formula & space group & case & theory & remark & result & experiment \\
\hline
Hf$_{2}$Pt$_{2}$Co$_{2}$ZnGa & P-4m2 & +2.25% strain applied along the [110] axis & TM & - & electronic DOS in a window of about ±0.2 eV centered on the Fermi energy 0.302 states/eV per atom; spin polarisation in the vicinity of the Fermi level 61.72 %; maximum spin magnetic moment on a single atom 1.364 μ_B & - \\
MnPdNi$_{6}$ & P-6m2 & - & r2SCAN & - & electronic DOS in a window of about ±0.2 eV centered on the Fermi energy 1.035 states/eV per atom; spin polarisation in the vicinity of the Fermi level -70.80 %; maximum spin magnetic moment on a single atom 3.747 μ_B & - \\
Na$_{2}$ScTiO$_{4}$ & P2/m & - & r2SCAN & - & electronic DOS in a window of about ±0.2 eV centered on the Fermi energy 0.255 states/eV per atom; spin polarisation in the vicinity of the Fermi level 99.29 %; maximum spin magnetic moment on a single atom 0.803 μ_B & - \\
Fe3Al & Fm-3m & -2% biaxial strain in the (111) plane & PBEsol & - & electronic DOS in a window of about ±0.2 eV centered on the Fermi energy 0.931 states/eV per atom; Fermi velocity averaged over the Fermi surface 2.202 10⁵ m/s; spin polarisation in the vicinity of the Fermi level -19.43 %; maximum spin magnetic moment on a single atom 2.233 μ_B; E$_{MCA}$ (positive: easy axis, negative: easy plane) 0.028 meV atom⁻¹; uniaxial magnetocrystalline anisotropy constant K$_{u}$ (positive for easy axis) 0.403 MJ/m³ & unstrained Fe3Al (D03, Fm-3m): ordered moment = 1.46 μB (for Fe, Fe1 site); unstrained Fe3Al (Fe3Al-type ordered, Fm-3m): magnetic anisotropy constant = -0.008 MJ/m³ (298 K, K1, annealed, ordered) \\
Ta$_{7}$Ir & Pm-3 & - & HSE06 & - & electronic DOS in a window of about ±0.2 eV centered on the Fermi energy 0.532 states/eV per atom & - \\
Pd$_{7}$Ge & Fm-3m & (001) in-plane biaxial strain of +2.4%, no out-of-plane cell relaxation & optPBE-vdW & - & electronic DOS in a window of about ±0.2 eV centered on the Fermi energy 1.432 states/eV per atom; elastic strain energy 16.60 meV atom⁻¹; mean in-plane stress (negative in compression) 6.744 GPa & - \\
Ta$_{3}$Ti$_{4}$ & I4/mmm & - & HSE06 & doubtful: it relaxed to a cell whose proportions differ from the given one's by over 8% & electronic DOS in a window of about ±0.2 eV centered on the Fermi energy 1.347 states/eV per atom & - \\
AgCu & P4/mmm & -0.75% strain applied along the [110] axis & WC & - & electronic DOS in a window of about ±0.2 eV centered on the Fermi energy 0.292 states/eV per atom; Fermi velocity averaged over the Fermi surface 9.905 10⁵ m/s & - \\
CrSi & P2$_{1}$3 & - & PBEsol & - & electronic DOS in a window of about ±0.2 eV centered on the Fermi energy 1.048 states/eV per atom & - \\
HfZrNi$_{2}$Au & Cmmm & (001) in-plane biaxial strain of +2%, no out-of-plane cell relaxation & r2SCAN & doubtful & electronic DOS in a window of about ±0.2 eV centered on the Fermi energy 0.590 states/eV per atom; elastic strain energy 14.09 meV atom⁻¹ & - \\
La$_{3}$SnC$_{2}$ & I4/mmm & - & PBEsol & - & electronic DOS in a window of about ±0.2 eV centered on the Fermi energy 0.392 states/eV per atom & - \\
CrNiAl$_{2}$ & P4/mmm & - & LDA & - & electronic DOS in a window of about ±0.2 eV centered on the Fermi energy 0.633 states/eV per atom; Fermi velocity averaged over the Fermi surface 3.433 10⁵ m/s; spin polarisation in the vicinity of the Fermi level 17.47 %; maximum spin magnetic moment on a single atom 1.817 μ_B & - \\
NbMoS$_{4}$ & R3m & at a pressure of 3 GPa & OFR2 & doubtful: the average over energy may be far from the value at the Fermi level itself, and can even change the other way & electronic DOS in a window of about ±0.2 eV centered on the Fermi energy 0.439 states/eV per atom & - \\
Hf$_{3}$Mn$_{2}$Pd & P4/mmm & - & r2SCAN+rVV10 & - & electronic DOS in a window of about ±0.2 eV centered on the Fermi energy 0.389 states/eV per atom & - \\
ZrB & Pnma & constrained to the TiB lattice & r2SCAN & - & electronic DOS in a window of about ±0.2 eV centered on the Fermi energy 0.497 states/eV per atom; G$_{Hill}$ 200.2 GPa; Hill Young's modulus E$_{H}$ 508.1 GPa; Poisson's ratio (Voigt–Reuss–Hill average) 0.269; v$_{L}$ (polycrystal) 8.896 km s⁻¹; aggregate shear-wave velocity V$_{S}$ 5.004 km s⁻¹ & - \\
VC & P6$_{3}$/mmc & optimized from the NiAs prototype & r2SCAN & - & electronic DOS in a window of about ±0.2 eV centered on the Fermi energy 0.667 states/eV per atom; Fermi velocity averaged over the Fermi surface 2.899 10⁵ m/s & - \\
BaAg2PbSSe3 & Cm & on the lattice of BaAg2GeSSe3 & LDA & - & electronic DOS in a window of about ±0.2 eV centered on the Fermi energy 0.561 states/eV per atom & - \\
Sr$_{4}$Ga$_{3}$Si & Pmm2 & - & LDA & - & electronic DOS in a window of about ±0.2 eV centered on the Fermi energy 0.714 states/eV per atom & - \\
1T-TaTe$_{2}$ & P-3m1 & - & LDA & - & electronic DOS in a window of about ±0.2 eV centered on the Fermi energy 0.584 states/eV per atom; Fermi velocity averaged over the Fermi surface 5.361 10⁵ m/s & - \\
Sc2RhCoGa4 & Amm2 & - & LDA & - & electronic DOS in a window of about ±0.2 eV centered on the Fermi energy 0.714 states/eV per atom & - \\
TiNb$_{2}$CrN$_{4}$ & R3m & - & r2SCAN & - & electronic DOS in a window of about ±0.2 eV centered on the Fermi energy 0.418 states/eV per atom; spin polarisation in the vicinity of the Fermi level 0.86 %; maximum spin magnetic moment on a single atom 2.504 μ_B & - \\
AlB2-type ZrB$_{2}$ & P6/mmm & under uniaxial strain of +2% in the [0001] direction, other dimensions fixed & MS-PBEl & - & electronic DOS in a window of about ±0.2 eV centered on the Fermi energy 0.104 states/eV per atom; elastic strain energy 5.066 meV atom⁻¹; uniaxial stress σ (positive in tension) 8.065 GPa & - \\
NiAs-type PtSn & P6$_{3}$/mmc & +1.5% (11-20) biaxial strain & r2SCAN & - & electronic DOS in a window of about ±0.2 eV centered on the Fermi energy 0.364 states/eV per atom; Fermi velocity averaged over the Fermi surface 9.781 10⁵ m/s; elastic strain energy 5.523 meV atom⁻¹; mean in-plane stress (negative in compression) 2.930 GPa & - \\
RbGeO & I4/mmm & - & PBEsol & - & electronic DOS in a window of about ±0.2 eV centered on the Fermi energy 0.175 states/eV per atom & - \\